First-principles data

Task: estimate the PBE+U result for Ca3RhFeO6 (space group R-3c).
Answer: total magnetic moment per atom 0.00 μB per atom

Q: What does GGA-PBE give for BeCo2O3 (space group Imm2, No. 44)?
A: The cell length a is 2.937 Å, the unit cell dimension b is 9.092 Å, the lattice parameter c is 4.363 Å, the mass per unit volume is 4.985 g cm⁻³, the mean nearest-neighbour (NN) spacing is 1.745 Å and the shortest center-to-vertex distance in the O coordination polyhedron is 1.642 Å.

Q: What does GGA-PBE give for CaSn (space group Cmcm, No. 63) (uniaxially strained by -2% along [001])?
A: The atomic volume is 30.4 Å³ per atom.

Task: estimate the DFT-LDA result for LiCrS2 (space group P-3m1) (remark: not the ground state).
Answer: mass per unit volume 3.493 g cm⁻³, mean nearest-neighbour (NN) spacing 2.405 Å, cell length a 3.417 Å, lattice parameter c 5.784 Å and mean distance between the chromium site and the 6 closest atoms 2.362 Å
When it is measured, the density is 3.26 g/cm³ (ordered NiAs type, X-ray density, X-ray diffraction) and a = 3.464, c = 6.037 Å (filled CdI2 type, 293 K).